DFT (r2SCAN) gives MgAgSe2O6 (space group C2/m) a shortest distance from Mg to its first shell of neighbours of 2.021 Å and a longest distance from Mg to its first shell of neighbours of 2.151 Å.
DFT (r2SCAN) predicts that potassium magnesium copper sulfide (KMgCuS2) (space group P2/c) has a shortest distance from Mg to its first shell of neighbours of 2.478 Å and a longest distance from Mg to its first shell of neighbours of 2.486 Å.
DFT (r2SCAN) gives Mg2Cd2STe3 (space group Cm) a shortest distance from Mg to its first shell of neighbours of 2.541 Å and a longest distance from Mg to its first shell of neighbours of 2.856 Å.
DFT (r2SCAN) predicts that intermetallic Mg6IrRh2Cu3 (space group C2/m) has a shortest distance from Mg to its first shell of neighbours of 2.670 Å and a longest distance from Mg to its first shell of neighbours of 3.158 Å.